Computed values

With DD-PBE0, we obtain for substitutional Cl on the O site in amorphous In-Zn-O (In:Zn = 2:1) (at an O site originally bonded to Zn at 1.87 Å, In at 2.04 Å, Zn at 2.05 Å, Fermi level at the conduction band minimum, against ½Cl2 and ½O2) (remark: a learned potential made the glass; not checked against measurements; one site in one model) a defect formation energy, q = +1 of 1.07 eV and a defect formation energy, q = -1 of 1.77 eV. Calculations on a Zn atom (bonded to 4 O; 3.09 Å from the defect) at interstitial H (charge +1; as a hydroxyl; nearest metals Ga at 2.4 Å, Zn at 2.6 Å, Ga at 2.6 Å, Ga at 3.1 Å and Zn at 3.1 Å) in am-InGaZnO4 with HSE06 on r2SCAN geometries (remark: such values missed their lab check; a learned potential made the glass) yield a zinc-67 quadrupolar coupling C_Q of -18.6 MHz. With scalar-relativistic r2SCAN, we obtain for an isolated system of one neutral yttrium atom and one neutral xenon atom (lowest state found, E(AB) − E(A) − E(B)) (remark: not checked against measurements) an energy relative to the separated atoms at R = 0.8 Å of 628.8 eV, an energy relative to the separated atoms at R = 0.9 Å of 404.8 eV, an energy relative to the separated atoms at R = 1 Å of 273.3 eV, an energy relative to the separated atoms at R = 1.1 Å of 189.8 eV, an energy relative to the separated atoms at R = 1.2 Å of 133.9 eV and an energy relative to the separated atoms at R = 1.3 Å of 95.14 eV. Calculations on the reaction C (adatom) + Si (top layer) → C (top layer) + Si (adatom) (an adatom's exchange into the top layer) on clean Si(001)-2×1 (2.36 nm² cell) with transition-state theory on HSE06-D3(BJ)//r2SCAN+rVV10 (remark: not checked against measurements) yield a base-10 logarithm of the barrier-crossing rate constant in s⁻¹ at 400 °C of 6.0, a base-10 logarithm of the barrier-crossing rate constant in s⁻¹ at 600 °C of 7.7, a base-10 logarithm of the barrier-crossing rate constant in s⁻¹ at 800 °C of 8.7 and a base-10 logarithm of the barrier-crossing rate constant in s⁻¹ at 1000 °C of 9.4. With r2SCAN+rVV10, we obtain for the reaction Ti-O + H2 → Ti-H + H-O of one molecule with one Ti-O bond in TiO2 in non-crystalline form (for one 1.83 Å Ti–O bond chosen for its low-energy transition state, attacked Ti coordinated by 6 O, leaving O by 2 Ti, Ti–O–Ti angle 146°) (remark: this method missed its lab check on reaction energies; a learned potential made the glass; other bonds change too; the search is unsure in glasses with a metal; reducing the cations instead may be far more favourable; the attacked bond doesn't fully break) a reaction free energy (25 °C, 1 bar of each gas) of 1.34 eV, a reaction free energy (400 °C, 1 bar of each gas) of 1.87 eV and a reaction free energy (900 °C, 1 bar of each gas) of 2.59 eV. Calculations on the polar Pca2₁ phase of ZrO2 with 6.25 cat.% Y and compensating vacancies on 1.56% of O sites ((111) film, εxx = εyy = +1%, single SQS cell (Zr30Y2O63)) with HSE06 on r2SCAN+rVV10 geometries (remark: not checked against measurements) yield a theoretical energy gap (counting any defect levels) of 4.87 eV. With PBE0-D3(BJ)//ωB97X-D3(BJ), we obtain for the gas-phase dissociative ionization e⁻ + Ru(EtCp)2 → Ru(EtCp) + EtCp⁺ + 2 e⁻ (remark: not checked against measurements; a ground state's spin is unsure) a thermochemical threshold Eth(0 K) of 13.67 eV. With r2SCAN+rVV10, we obtain for HNMe2 adsorbed on Si(100)-(2×1), with one F on each dimer atom (molecular adsorption, coverage 0.85 nm⁻²) a surface deformation energy of 1.01 eV, a deformation energy of the adsorbate of 0.06 eV, an interaction energy between the deformed adsorbate and the deformed surface of -1.88 eV and a nonlocal dispersion component of E_ads of -0.36 eV. With r²SCAN, we obtain for a freestanding 0.9 nm thick membrane with (010) surface orientation, made of TiSi2 (Cmcm) (6-atomic-layer slab, Si-terminated on both sides, unrelaxed spacing of 1.99 Å to the subsurface Ti layer) (remark: not checked against measurements) an energy per atom relative to the bulk crystal at 0 K (excess atoms referenced to diamond-structure Si) of 0.392 eV per atom and an excess energy per unit nominal surface area at 0 K with diamond-structure silicon as the reference for surplus atoms of 2.00 J/m2. With r2SCAN+rVV10, we obtain for La-doped wurtzite Al0.67Sc0.33N with La on 8.33% of cation sites (ε = 0% (biaxial), (0001) film, Al28Sc16La4N48 SQS supercell, collective wurtzite-to-wurtzite inversion via the layered-hexagonal geometry) (remark: not checked against measurements) an energy barrier for polarization reversal of 307.3 meV per formula unit, a relative energy of the reversed state (initial state = 0, dopants not redistributed) of 11.4 meV per formula unit and a spontaneous polarization Ps (half the switched charge along c) of 104.4 μC/cm2. With rev-vdW-DF2, we obtain for substitutional W at a site 3.0 Å below the Mo(100) surface (remark: this method missed its lab check on pure metals) a substitutional formation energy E_form (W supplied by solid tungsten, Mo removed to solid molybdenum) of -0.01 eV and a segregation energy relative to the equivalent site 4.6 Å below the surface (negative if this site is favored) of -0.02 eV. Calculations on the (V_Ge + O_i) complex in alpha-Ge (at the measured lattice, charge -1, spin 1/2, about Cs symmetry, nucleus: Ge with 4 Ge at 2.45 to 2.49 Å, 4.3 Å from the atom with the most spin) with DD-PBE0 on HSE06 geometries (remark: probably depends on the cell's size; sensitive to the k-mesh) yield a net spin within the atom's Voronoi cell of 0.033 electrons. Calculations on GaEt3 adsorbed on amorphous SiO2 with 4.1 OH per nm² (molecular adsorption, coverage 0.69 nm⁻²) with r2SCAN+rVV10 (remark: one small patch, and a learned potential made the glass; the surface is metastable, as it has a lower form) yield a closest bonding distance of adsorbate Ga to surface O of 2.35 Å and a largest Δr(Ga–C) upon adsorption of 0.028 Å. Calculations on the antipolar Pbca phase of HfO2 with Al substituted on 6.25% of the cation sites and 1.56% of the O sites vacant for charge compensation (+3% biaxial strain relative to the polar phase's (111) plane, lowest-energy orientation for this phase, one Hf30Al2O63 SQS cell) with r2SCAN+rVV10 yield a mean qB(Al) of 2.59 e, a mean qB(Hf) of 2.73 e and a mean qB(O) of -1.38 e. Calculations on an isolated system of one neutral lithium atom and one neutral yttrium atom (lowest state identified, spin-unrestricted SCF) with scalar-relativistic r2SCAN yield a net number of unpaired electrons at 0.8 Å of 2, a net number of unpaired electrons at 0.9 Å of 2, a net number of unpaired electrons at 1 Å of 2, a net number of unpaired electrons at 1.1 Å of 2, a net number of unpaired electrons at 1.2 Å of 2 and a net number of unpaired electrons at 1.3 Å of 2. With B3LYP-D4/C-PCM with no outer waters, we obtain for [WO2(C2H5O2)(OH)(H2O)] dissolved in water (distorted octahedral, singlet, ligand bound by 1 alcohol O and 1 alcohol OH, protonated at coordinated alcohol O; ligand, in any protonation state: ethylene glycol) a highest normal-mode frequency (harmonic) of 3825 cm^-1. With LAK on r2SCAN geometries, we obtain for a Ga atom (bonded to 4 O; 2.38 Å from the defect) at an O vacancy (charge +2; the missing O was bonded to 2 In, 1 Ga and 1 Zn; nearest metals In at 1.9 Å, Zn at 2.0 Å, Ga at 2.4 Å, In at 2.6 Å and Zn at 3.2 Å) in amorphous In-Ga-Zn oxide (In:Ga:Zn = 1:1:4) (remark: such values missed their lab check; a learned potential made the glass) a C_Q(⁷¹Ga) of 31.8 MHz. Calculations on the unimolecular gas-phase decomposition of SiCl2(NCO) to SiCl2 + NCO with PBE0-D3(BJ)//ωB97X-D3(BJ) (remark: not checked against measurements) yield a BDE at 0 K of 3.30 eV. With HSE06-D3(BJ)//r2SCAN+rVV10, we obtain for the ligand transfer F* + BCl3 → Cl* + BFCl2, which hands Cl to a top Al atom (originally bonded to 3 O and 3 F; already with 1 Cl in place of as many F) on fluorinated alpha-Al2O3(0001), 15.3 F/nm² (simulation cell with a 1.37 nm² cross-section parallel to the surface) (remark: r2SCAN+rVV10 missed its lab check on barriers; a surface atom is also pulled from its site) a reaction barrier with respect to the adsorbed reactant of 2.41 eV, an ETS relative to the separated reactants of 2.00 eV and an Ea,rev (from the adsorbed products) of 0.19 eV. Calculations on one Cl atom on free-standing pristine hexagonal bilayer SiO2 with r2SCAN+rVV10 (remark: the atom probably desorbs more easily than it passes) yield a zero-point correction to the barrier to pass through the sheet from where it lands of 0.02 eV. Calculations on the surface reaction RhCl(ads) → Rh(ads) + Cl(ads) on Rh(211) with harmonic transition-state theory on RPBE//rev-vdW-DF2 yield a log10 of the rate constant of the forward reaction in s⁻¹ at 200 °C of 10.7, a log10 of the rate constant of the forward reaction in s⁻¹ at 300 °C of 11.0, a log10 of the rate constant of the forward reaction in s⁻¹ at 400 °C of 11.3 and a log10 of the reverse rate constant in s⁻¹ at 300 °C, per site at unit coverages of 9.9. Calculations on the first intermediate in the aqueous oxidation of the Ga-P bond of Ga(OH)2(H2O)-PH2 (a cluster model of GaP) by HO2⁻ (3 further explicit waters, etchant at 1 mol/L, multistep oxidation; at this point: with the bond whole and no new group other than water on the metal after the oxidant has split) with ωB97M-V/SMD//B3LYP-D4 yield a Ga–P(leaving group) Wiberg bond index of 0.64, an IAO atomic charge at the Ga centre of 1.16 e and a q_IAO(leaving P) of 0.83 e. Calculations on the (V_O + V_Zr) complex in HfZrO4 (Pc) (polar orthorhombic phase, Hf and Zr in alternate (001) planes, charge -1, spin 1/2, on the O site with 1 Hf and 2 Zr at a mean 2.11 Å, about C1 symmetry, nucleus: O with 2 Hf at 2.04 to 2.14 Å and 1 Zr at 2.07 Å, 2.73 Å from the atom with the most spin) with HSE06 (remark: this charge is never the stable one) yield an a_iso(¹⁷O) of -3.70 MHz, a ¹⁷O dipolar hyperfine coupling T (A∥ = a_iso + 2T) of -2.77 MHz, an electric quadrupole interaction constant eQV_zz/h of O-17 of 2.15 MHz, an EFG asymmetry (Vxx − Vyy)/Vzz of 0.46, a net spin within the atom's Voronoi cell of 0.014 electrons and a PAW-sphere s spin population of the atom of 0.001 electrons. With optB88-vdW//rev-vdW-DF2, we obtain for the reaction TiCpN* + H* → TiN* + CpH* on N/Ti-terminated TiN(100) (remark: the same calculation in rev-vdW-DF2 missed its lab check; only an estimate, as no saddle converged) an ETS − EIS, with the reactants adsorbed separately as the initial state of 1.86 eV. With RPBE, we obtain for one adsorbed Ir atom at a B-type step (triangular microfacet) of Ir(111) with an alternating Ir–Ag step edge (remark: the adatom is metastable, as it's lower once it enters or rearranges the surface; the added element's arrangement is assumed) an energy change on moving from the terrace to the foot of the step of -0.745 eV. With HSE06 (partly with r2SCAN force constants) + T-matrix and Boltzmann transport, we obtain for Se on As's site in cubic BAs (F-43m) (charge +1, no free-carrier scattering, 1e20 defects/cm³) (remark: the same calculation in r2SCAN missed its lab check on dopants that give free carriers) a LTC at 300 K with a 20 nm boundary MFP of 24.6 W/(m K), a LTC at 300 K with a 100 nm boundary MFP of 103 W/(m K) and a LTC at 300 K with a 1000 nm boundary MFP of 452 W/(m K). With r²SCAN, we obtain for an extra K atom in hydrogenated amorphous silicon carbonitride (SiCN:H) with 21% H (charge +1, Fermi level at mid-gap, mean over cells' lowest sites) (remark: not checked against measurements; the glass is a bond-switching model; the guest binds to a flaw of the glass in some cells; the glass settled further in some cells) a formation energy in the K-rich limit (bulk K reference) of -1.09 eV and an E_sol (ref. free K atom) of -1.94 eV. Calculations on the oxidation of the Si–Ge linkage in the SiGe model compound SiH(GeH3)(SiH3)–GeH3 with AcOOH in H2O (+3 explicit H2O, 1 M etchant, 1-step oxidation) with LC-ωPBE-D3(BJ)/SMD//B3LYP-D4 (remark: this method missed its lab check) yield a relative Gibbs energy of the pre-reactive complex (25 °C, separated reactants as zero) of 19.6 kJ mol⁻¹, a Gibbs energy of the transition state relative to the separated reactants (Si-O forms, Ge-O forms, Si-Ge breaks, O-O breaks and H transfer, 25 °C) of 143.9 kJ/mol and a relative Gibbs energy of the post-reaction complex (25 °C, separated reactants as zero) of -386.9 kJ mol⁻¹. With ωB97M-V//ωB97X-D3(BJ), we obtain for gaseous C6F5⁺ (singlet, cation of: pentafluorophenyl radical) (remark: a ground state's spin is unsure; spin-contaminated) an electronic energy difference (triplet minus singlet) of 0.01 eV. With transition-state theory on rev-vdW-DF2//r2SCAN+rVV10, we obtain for the reaction MoCl5 → MoCl4* + Cl* at a full inhibitor layer of benzaldehyde (bound by benzaldehyde → C7H5O* + ½ H2; 2.0 per nm²), less one molecule per cell, on clean W(110) (at a gas pressure of 10 Pa, in a 1.48 nm² simulation cell) (remark: not checked against measurements; its electronic state is in doubt; with estimated vibrations) an Ea(from adsorbed state, 400 °C) in the Arrhenius rate law of 0.41 eV, a log k (base 10, k in s⁻¹) for the surface reaction from the adsorbed state at 400 °C of 10.1, a log10(k_rev/s⁻¹) at 400 °C of 9.9 and a log10(r_fwd / s⁻¹) per site at 400 °C, reverse reaction neglected of 4.1. Calculations on the dissociative (e,2e) ionization of gas-phase Ni(OAc) to Ni⁺ and neutral OAc with ωB97M-V//ωB97X-D3(BJ) (remark: not checked against measurements) yield a thermochemical threshold Eth(0 K) of 11.63 eV. With scalar-relativistic ωB97M-V, we obtain for an isolated system of one neutral chlorine atom and one neutral tungsten atom (lowest state found, E(AB) − E(A) − E(B)) (remark: not checked against measurements) an energy relative to the separated atoms at R = 0.3 Å of 7338.0 eV, an energy relative to the separated atoms at R = 0.35 Å of 4904.5 eV, an energy relative to the separated atoms at R = 0.4 Å of 3393.0 eV, an energy relative to the separated atoms at R = 0.45 Å of 2388.6 eV, an energy relative to the separated atoms at R = 0.5 Å of 1711.8 eV and an energy relative to the separated atoms at R = 0.6 Å of 939.6 eV.